BeO (space group P63mc), slip by 1/3[-12-10] on (10-10), between atomic planes 0.78 Å apart, between its closer planes by PBEsol on r²SCAN geometries (remark: not checked against measurements) → unstable stacking fault energy (also relaxed sideways) 2384 mJ/m²
BN (space group F$\bar{4}$3m, #216), γ-line for a rigid shift of 1/2[1$\bar{1}$0] on the (111) plane, shuffle-set slip, in-plane biaxial strain of +2% (positive = tensile) by HSE06 on r²SCAN geometries (remark: not checked against measurements) → unstable stacking fault energy (relaxed only along the normal) 7799 mJ/m²
Ta (space group Im$\bar{3}$m, #229), γ-line for a rigid shift of 1/2[1$\bar{1}$1] on the (110) plane, ε$_{xx}$ = ε$_{yy}$ = +2%, with x and y in the plane by PBEsol on r²SCAN geometries (remark: not checked against measurements) → unstable stacking fault energy (relaxed only along the normal) 781 mJ/m²
ZnS (space group P6$_{3}$mc, #186), γ-line for a rigid shift of 1/3[$\bar{1}$2$\bar{1}$0] on the (10$\bar{1}$0) plane, cut between adjacent atomic planes with a spacing of 2.20 Å by PBEsol on r²SCAN geometries (remark: not checked against measurements) → unstable stacking fault energy (also relaxed sideways) 809 mJ/m²
MoSi$_{2}$ (space group I4/mmm, #139), γ-line for a rigid shift of 1/2[1$\bar{1}$1] on the (110) plane, cut between adjacent atomic planes with a spacing of 2.26 Å by PBEsol on r²SCAN geometries (remark: not checked against measurements) → unstable stacking fault energy (also relaxed sideways) 2074 mJ/m²
CdS (space group P63mc), slip by 1/3[-12-10] on (10-10), between atomic planes 2.40 Å apart by PBEsol on r²SCAN geometries (remark: not checked against measurements) → unstable stacking fault energy (relaxed only along the normal) 561 mJ/m²
Ge (space group Fd$\bar{3}$m, #227), γ-line for a rigid shift of 1/6[11$\bar{2}$] on the (111) plane, glide set, ε$_{xx}$ = ε$_{yy}$ = −2% with z along the slip-plane normal by LDA on r²SCAN geometries (remark: not checked against measurements) → unstable stacking fault energy (relaxed only along the normal) 1608 mJ/m², fault energy after the whole slip (relaxed only along the normal) 54.5 mJ/m²
TaSi$_{2}$ (space group P6$_{2}$22, #180), γ-line for a rigid shift of 1/3[2$\bar{1}$$\bar{1}$0] on the (01$\bar{1}$0) plane, cut between adjacent atomic planes with a spacing of 0.66 Å by RPBE on r²SCAN geometries (remark: not checked against measurements) → unstable stacking fault energy (relaxed only along the normal) 2661 mJ/m²
GaAs (space group F$\bar{4}$3m, #216), γ-line for a rigid shift of 1/2[1$\bar{1}$0] on the (110) plane by HSE06 on r²SCAN geometries (remark: not checked against measurements) → unstable stacking fault energy (relaxed only along the normal) 1604 mJ/m²
GaSb (space group F$\bar{4}$3m, #216), γ-line for a rigid shift of 1/2[1$\bar{1}$0] on the (111) plane, shuffle set, p = 10×10²⁰ cm⁻³ by PBEsol on r²SCAN geometries (remark: not checked against measurements) → unstable stacking fault energy (also relaxed sideways) 791 mJ/m²
BAs (space group F$\bar{4}$3m, #216), γ-line for a rigid shift of 1/2[1$\bar{1}$0] on the (111) plane, shuffle set, p = 10×10²⁰ cm⁻³ by r2SCAN (remark: not checked against measurements) → unstable stacking fault energy (also relaxed sideways) 2912 mJ/m², fraction of the slip at the energy's maximum (also relaxed sideways) 0.5
InP (space group F-43m), slip by 1/2[1-10] on (111), in the shuffle set, with 10×10²⁰ free electrons per cm³ by HSE06 on r²SCAN geometries (remark: not checked against measurements) → unstable stacking fault energy (relaxed only along the normal) 808 mJ/m²
PtAl$_{2}$ (space group Fm$\bar{3}$m, #225), γ-line for a rigid shift of 1/2[1$\bar{1}$0] on the (111) plane, slip plane in the smaller of the interplanar spacings, 0.85 Å by RPBE on r²SCAN geometries (remark: not checked against measurements) → unstable stacking fault energy (relaxed only along the normal) 1948 mJ/m²
AlAs (space group F$\bar{4}$3m, #216), γ-line for a rigid shift of 1/6[11$\bar{2}$] on the (111) plane, slip between the narrowly spaced planes (glide set), biaxial in-plane strain of +2% by HSE06 on r²SCAN geometries (remark: not checked against measurements) → unstable stacking fault energy (relaxed only along the normal) 1249 mJ/m², fault energy after the whole slip (relaxed only along the normal) 31.3 mJ/m²
CuAl$_{2}$ (space group I4/mcm, #140), γ-line for a rigid shift of 1/2[1$\bar{1}$1] on the (110) plane, cut between adjacent atomic planes with a spacing of 1.35 Å by LDA on r²SCAN geometries (remark: not checked against measurements) → unstable stacking fault energy (relaxed only along the normal) 1191 mJ/m²
Ru (space group P6$_{3}$/mmc, #194), γ-line for a rigid shift of 1/3[$\bar{1}$2$\bar{1}$0] on the (10$\bar{1}$0) plane, ε$_{xx}$ = ε$_{yy}$ = +2%, with x and y in the plane by RPBE on r²SCAN geometries (remark: not checked against measurements) → unstable stacking fault energy (also relaxed sideways) 1088 mJ/m²
ZrB$_{2}$ (space group P6/mmm, #191), γ-line for a rigid shift of 1/3[2$\bar{1}$$\bar{1}$0] on the (01$\bar{1}$1) plane, cut between adjacent atomic planes with a spacing of 1.45 Å by PBEsol on r²SCAN geometries (remark: not checked against measurements) → unstable stacking fault energy (also relaxed sideways) 3198 mJ/m²
CoAl (space group Pm$\bar{3}$m, #221), γ-line for a rigid shift of 1/2[1$\bar{1}$1] on the (110) plane by LDA on r²SCAN geometries (remark: not checked against measurements) → unstable stacking fault energy (also relaxed sideways) 1321 mJ/m²
InAs (space group P6$_{3}$mc, #186), shear displacement by [0001] across the (10$\bar{1}$0) plane, cut between adjacent atomic planes with a spacing of 2.49 Å by LDA on r²SCAN geometries (remark: not checked against measurements; the true top may lie between two points) → unstable stacking fault energy (relaxed only along the normal) 1108 mJ/m²
MoP (space group P$\bar{6}$m2, #187), γ-line for a rigid shift of 1/3[2$\bar{1}$$\bar{1}$0] on the (01$\bar{1}$0) plane by LDA on r²SCAN geometries (remark: not checked against measurements) → unstable stacking fault energy (relaxed only along the normal) 1861 mJ/m²
WC (space group P$\bar{6}$m2, #187), γ-line for a rigid shift of 1/3[11$\bar{2}$0] on the (0001) plane by RPBE on r²SCAN geometries (remark: not checked against measurements) → unstable stacking fault energy (also relaxed sideways) 2685 mJ/m²
CoSi2 (space group Fm-3m), slip by 1/2[1-10] on (111), between atomic planes 1.57 Å apart, under 2% tensile biaxial strain in the plane by LDA on r²SCAN geometries (remark: not checked against measurements) → unstable stacking fault energy (relaxed only along the normal) 1727 mJ/m²
ZnTe (space group F$\bar{4}$3m, #216), γ-line for a rigid shift of 1/6[11$\bar{2}$] on the (111) plane, glide-set plane neighbouring an intrinsic fault, as for twin growth by LDA on r²SCAN geometries (remark: not checked against measurements) → unstable stacking fault energy (relaxed only along the normal, relative to the perfect crystal) 731 mJ/m², fault energy after the whole slip (relaxed only along the normal, relative to the perfect crystal) 24.9 mJ/m²
Be (space group P63/mmc), slip by 1/3[-12-10] on (10-10) by RPBE on r²SCAN geometries (remark: not checked against measurements) → unstable stacking fault energy (relaxed only along the normal) 1028 mJ/m²